Computed values

Crystal	System	Functional	Remark	Ni-O distance (reacting bond in the first reactant) [Å]	Ni-O Mayer bond order (reacting bond in the first reactant)	Hirshfeld charge on the Ni in the first reactant [e]
gas-phase protolysis Ni(acac)2 + HN(CH3)2 → Ni(N(CH3)2)(acac) + Hacac	Hacac: acetylacetone (enol), acac: acetylacetonate	ωB97X-D3(BJ)	a ground state's spin is unsure	1.93	1.03	0.42